Simulation summary

Al<sub>3</sub>Cu<sub>2</sub>Y (space group P6/mmm) / DFT (r2SCAN) / net magnetic moment 0.00 μB per atom
tetragonal La-1111 / DFT (r2SCAN) / net magnetic moment 0.00 μB per atom
CdTi<sub>2</sub> (space group I4/mmm) / DFT (r2SCAN) / net magnetic moment 0.00 μB per atom
WSm<sub>2</sub>SiO<sub>8</sub> (space group I-4) / DFT (r2SCAN) (remark: 4f moments left out) / net magnetic moment 0.00 μB per atom
TmOI (thulium oxyiodide) (space group P4/nmm) / vdW-DF-cx (remark: 4f moments left out) / net magnetic moment 0.00 μB per atom
ordered Hf<sub>0.5</sub>Zr<sub>0.5</sub>O<sub>2</sub> (space group I-4m2) / DFT (r2SCAN) / net magnetic moment 0.00 μB per atom
Mg2TiNiH6 (space group P4/mmm) / r²SCAN+rVV10 / net magnetic moment 0.00 μB per atom
PdBrF (space group P3m1) / rev-vdW-DF2 / net magnetic moment 0.00 μB per atom
IrCaRbH<sub>6</sub> (space group P3m1) / DFT (r2SCAN) / net magnetic moment 0.00 μB per atom
SeO<sub>2</sub> (selenium dioxide) (space group P4<sub>1</sub>) / r²SCAN+rVV10 / net magnetic moment 0.00 μB per atom
LiNbTe2 (space group P63/mmc) / DFT (r2SCAN) / net magnetic moment 0.00 μB per atom
Tl<sub>2</sub>Ca<sub>2</sub>N (space group P-3m1) / r²SCAN+rVV10 / net magnetic moment 0.00 μB per atom
CdIr<sub>3</sub>B<sub>4</sub> (space group P6<sub>3</sub>/m) / DFT-PBEsol / net magnetic moment 0.00 μB per atom
ordered Zr<sub>0.75</sub>Ti<sub>0.25</sub>N (space group Pm-3m) / DFT-PBEsol / net magnetic moment 0.00 μB per atom
WTaTe (space group P4/nmm) / optB86b-vdW / net magnetic moment 0.00 μB per atom
Zr<sub>2</sub>S (space group P6<sub>3</sub>/mmc) / DFT (r2SCAN) / net magnetic moment 0.00 μB per atom
ordered Hg<sub>0.5</sub>Cd<sub>0.5</sub>S<sub>2</sub>C<sub>2</sub>N<sub>2</sub> (space group I-4) / DFT (r2SCAN) / net magnetic moment 0.00 μB per atom
Ti3InN (space group Pm-3m) / r²SCAN+rVV10 / net magnetic moment 0.00 μB per atom
γ′-tetrairon nitride / DFT (r2SCAN) / net magnetic moment 2.18 μB per atom [measured: saturation moment per atom 1.8 μB (approximate, magnetometer)]
Au<sub>3</sub>BaGe (space group P4mm) / DFT (r2SCAN) / net magnetic moment 0.00 μB per atom
Bi<sub>3</sub>Pt<sub>2</sub>Na (space group R3m) / DFT (r2SCAN) / net magnetic moment 0.00 μB per atom
AlPt<sub>2</sub>Sr<sub>2</sub> (space group Immm) / DFT (r2SCAN) / net magnetic moment 0.00 μB per atom
PdTe<sub>5</sub> (space group P4/mmm) / DFT-PBEsol / net magnetic moment 0.00 μB per atom
ZnCuCaSi<sub>2</sub> (space group I-4m2) / DFT (r2SCAN) / net magnetic moment 0.00 μB per atom